Calculated properties

Compound, Symmetry, System, Method, Result
Ti2InN, P63/mmc, "(0001) surface, ending in half a plane of In over Ti", r2SCAN, outer atoms move out from slab middle (In) -0.03 Å
Sr2Ca2P2O, I4/mmm, "(001) surface, ending in Sr over P", r2SCAN, outer atoms move out from slab middle (Sr) -0.06 Å
AuSn (100), "P21/m, #11", "outermost layer Au, subsurface Sn", r2SCAN, outer atoms move out from slab middle (Au) -0.22 Å
BaAl(BO3)F2, P-62c, "(10-12) surface, ending in F (out of OF) over O (out of OF) and F", r2SCAN, outer atoms move out from slab middle (F) -0.17 Å